DFT results

DFT-r2SCAN gives trigonal SrGaSnH in P3m1 a lowest zone-center optical phonon frequency (negative if imaginary) of 102.7 cm-1. MACE-MPA-0 (machine-learned potential) gives La8N4S3Se3 in Pm a lowest zone-center optical phonon frequency (negative if imaginary) of 36.16 cm-1. DFT-r2SCAN gives orthorhombic NbHfO4 in Cmmm a lowest zone-center optical phonon frequency (negative if imaginary) of 109.5 cm-1. DFT-PBEsol gives cubic RbPbI3 in Pm-3m a lowest zone-center optical phonon frequency (negative if imaginary) of -31.99 cm-1. PET-OMat-S (machine-learned potential) gives orthorhombic ordered NiGe0.5Si0.5 in Pmn2_1 a lowest zone-center optical phonon frequency (negative if imaginary) of 122.3 cm-1. PBE+D3(BJ) gives trigonal Al4TeSe2S in P3m1 (applied [1-100]–[0001] shear of +1.5%) a lowest zone-center optical phonon frequency (negative if imaginary) of 22.71 cm-1. SevenNet-l3i5 (machine-learned potential) gives BiInO2Se in I4mm a lowest zone-center optical phonon frequency (negative if imaginary) of -47.93 cm-1. PBE+D3(BJ) predicts that HfSnS2Se2 in P3m1 (at 1 GPa) has a lowest zone-center optical phonon frequency (negative if imaginary) of 25.13 cm-1. DFT-PBEsol predicts that calcite-type zinc(II) carbonate (uniaxial [0001] strain of -1.2%) has a lowest zone-center optical phonon frequency (negative if imaginary) of 148.7 cm-1, a direction-averaged optical dielectric constant of 3.496, a long-wavelength index of refraction (isotropic average) of 1.870 and a signed birefringence (nε − nω) of -0.261. In the lab, unstrained ZnCO3 (R-3c) shows a refractive index of 1.7. In the lab, unstrained ZnCO3 (smithsonite, R-3c) shows a size of the birefringence of 0.23 (at 589 nm). DFT (LDA) predicts that Li3Ga in Fm-3m has a lowest zone-center optical phonon frequency (negative if imaginary) of 214.9 cm-1. DFT-PBEsol predicts that tetragonal W2Ni in I4/mmm has a lowest zone-center optical phonon frequency (negative if imaginary) of 116.5 cm-1. MACE-MPA-0 (machine-learned potential) gives tetragonal BaFe2TiO6 in P4/mmm a lowest zone-center optical phonon frequency (negative if imaginary) of -280.1 cm-1.